compound, space group, system, theory, remark, result, lab value
bare a-InGaZnO4, -, "Cl atom (bonded to Hf) of intact adsorbed HfCl4, coverage 0.86 per nm²", HSE06 ΔSCF on r²SCAN+rVV10 geometries, "not checked against measurements; one small patch, and a learned potential made the glass", core-level Cl 2p3/2 binding-energy shift (relative to Cl bonded to Hf in gaseous HfCl4) -1.84 eV, -
(101)-oriented α-cristobalite SiO2 with a single-silanol surface concentration of 4.9 × 10¹⁴ cm⁻², -, "adsorbed product of the step Hf-O-H* + TiCl4 → Hf-O-TiCl3* + HCl (earlier: HfCl4 binds at O-H and loses Cl as HCl, then H2O replaces the grafted group's Cl with OH, releasing HCl (three times)), coverage 0.61 per nm²", r²SCAN on r²SCAN+rVV10 geometries, the product may have lower forms, shift of the vacuum level by the adsorbate (relative to the adsorbate-free surface) 0.00 eV, -
bond scission of adsorbed CH3CH2C that gives CH3CHC* and H* on ruthenium (0001), -, -, harmonic transition-state theory on rev-vdW-DF2, this method missed its lab check on barriers, "log10 of the forward rate constant in s⁻¹ (200 °C) 10.1; log10 of the forward rate constant in s⁻¹ (300 °C) 10.6; log10 of the forward rate constant in s⁻¹ (400 °C) 10.9; log10 of the backward rate constant in s⁻¹ (300 °C, per site at unit coverages) 8.1", -
Ti- and O-deficient SrTiO3 perovskite (1 V_Ti and 2 V_O in 8 formula units), -, "lowest arrangement found, stress-free, space group P1, pseudocubic axes a ≤ b ≤ c", r²SCAN+rVV10, "not checked against measurements; the cell is polar, so this may be a frozen ferroelectric's response; omits the quantum motion that keeps real SrTiO3 non-polar; includes local shifts around the defects", ionic polarization from formal charges 12.5 μC/cm², -
bare Si(100) p(2×2) surface with tilted dimers, -, "N atom (bonded to O and Co, and to Si of the surface) of intact adsorbed Co(CO)3(NO), coverage 0.85 per nm²", r²SCAN ΔSCF on r²SCAN+rVV10 geometries, "not checked against measurements; less sure, as electrons probably drifted into a level that the hole pulls down", core-level N 1s binding-energy shift (relative to N bonded to O and Co in gaseous Co(CO)3(NO)) -5.56 eV; final-state (screening) part of the N 1s shift (relative to N bonded to O and Co in gaseous Co(CO)3(NO)) -2.55 eV, -
monoclinic HfO2, P21/c, "interstitial F next to interstitial H, net spin 1 μB at charge -1 and 0 μB at charge -2, in a metastable form at charge -1", HSE, "one charge is never the lowest (negative U); the pair isn't bound at some charges; such barriers missed their lab check, and real ones can be far lower", classical capture barrier from the configuration-coordinate curves (electron capture at charge -1) 0.08 eV; Marcus capture barrier (electron capture at charge -1) 0.16 eV, -
monoclinic (P21/c) HfO2 with Ti on 25% of the cation sites, -, "stress-free, one quasi-random Hf24Ti8O64 cell", HSE, not checked against measurements, shortest edge of the pseudocubic cell 5.052 Å; middle edge of the pseudocubic cell 5.097 Å; longest edge of the pseudocubic cell 5.267 Å, -
non-crystalline Al2O3 with 7.2 surface OH groups per square nanometer, -, "reaction Mo(CO)6 → Mo(CO)5* + CO at a full inhibitor layer of ethanethiol (bound by EtSH + OH* → C2H5S* + H2O; 4.5 per nm²), less one molecule per cell,, 1.11 nm² cell, gas at 10 Pa", transition-state theory on HSE06-D3(BJ)//r²SCAN+rVV10, not checked against measurements; one patch of a glass that a learned potential made; the slab has a lower form; with estimated vibrations, "log10 of the net rate per site in s⁻¹, ignoring competing reactions (150 °C) -7.8; log10 of the net rate per site in s⁻¹, ignoring competing reactions (250 °C) -6.5; log10 of the net rate per site in s⁻¹, ignoring competing reactions (350 °C) -5.5", -
the gas-phase reaction InMe2(OiPr) + H2O → InMe2(OH) + iPrOH, -, -, PBE0-D3(BJ), not checked against measurements, reaction enthalpy at 298 K 2.0 kJ/mol; reaction entropy at 298 K and 1 bar 25 J/(mol K), -
single F dopant replacing a host atom 2.2 Å under the Ir(111) surface, -, -, rev-vdW-DF2, this method missed its lab check on pure metals, "substitution energy (F taken from gaseous HF minus ½ H2, Ir returned to solid Ir) 4.13 eV; segregation energy (from the like site 4.4 Å deep, negative if this site is favored) -0.43 eV", -
pristine molybdenum (110) substrate, -, "intact adsorbed AlMe3, coverage 0.89 per nm²", r²SCAN on r²SCAN+rVV10 geometries, "at best metastable, as a reacted form is lower", work function with the adsorbate 3.97 eV, -
[1-10] symmetric tilt boundary Σ17(334) in Ag (fcc), -, -, RPBE, the same calculation in r2SCAN missed its lab check; a lower structure may exist; may depend on the cell's size, grain boundary energy 0.268 J/m², -
Pt2Si (diplatinum silicide), #139, "(301) slab, outer planes as cut: Si/Pt/Pt/Si at depths of 0.0/0.3/1.0/1.3 Å, axes: 4.0 × 4.0 × 6.0 Å", RPBE//rev-vdW-DF2, not checked against measurements, work function 4.86 eV, Pt2Si (I4/mmm): work function 5.6 eV (approximate mid-value of reported values)
RuCl(CO)* dissociation to RuCl* and CO* on the Al-terminated RuAl(100) surface at a precoverage of 5.6 C nm⁻², -, 1.07 nm² cell, rev-vdW-DF2, "this method puts whole depositions too far uphill; the surface itself rearranges; the layer rearranges into a higher form than its reference, and a lower one may exist", reaction energy (each species adsorbed separately) 0.28 eV, -
gaseous InCl(NH3)⁻, -, "doublet, in loosely held pieces, anion of: amminechloroindium", ωB97X-D3(BJ), -, In-Cl distance 2.576 Å; In-N distance 3.316 Å, -
gaseous HfCp(OMe)2⁺, -, "singlet, cation of: (cyclopentadienyl)dimethoxohafnium", ωB97X-D3(BJ), -, shortest Hf-C distance (center to ligand) 2.454 Å; longest Hf-C distance (center to ligand) 2.482 Å; Hf-O distance (center to ligand) 1.886 Å; Cp-Hf-O angle 123 degrees; O-Hf-O angle 113 degrees, -
otherwise clean mixed-dimer InP(001)-(2×4) surface, -, "reaction Cl* → Cl(g) (desorption of a radical) at a surface In atom, a neighbouring P bears nothing, 2.77 nm² cell", r²SCAN+rVV10, not checked against measurements, desorption energy 2.81 eV, -
tetragonal polymorph of ZrO2 (P42/nmc) with silicon replacing 9.38% of the host cations, -, "stress-free, one quasi-random Zr29Si3O64 cell", DFT-LDA, not checked against measurements, calculated band gap (counting any defect levels) 4.05 eV, -
zircon-type hafnium(IV) silicate, -, "sulfur replacing oxygen, with the pure elements as reservoirs", r²SCAN with HSE06 band edges, not checked against measurements, formation energy with Fermi level in mid gap 5.72 eV; most stable charge with Fermi level in mid gap 0.00 e, -
amorphous TiO2 with 4.1 OH per nm², -, "reaction Ru(tmm)(CO)3 → Ru(tmm)(CO)2* + CO (Ru(tmm)(CO)3 = tricarbonyl(trimethylenemethane)ruthenium) at a full inhibitor layer of ethanol (bound by EtOH + OH* → C2H5O* + H2O; 4.1 per nm²), less one molecule per cell,, 1.46 nm² cell, gas at 10 Pa", transition-state theory on r²SCAN+rVV10, not checked against measurements; an unconfirmed saddle; one patch of a glass that a learned potential made; with estimated vibrations, log10 of the prefactor of the reaction from the adsorbed state in s⁻¹ (250 °C) 12.7; log10 of the rate constant of the reaction from the adsorbed state in s⁻¹ (250 °C) -3.6, -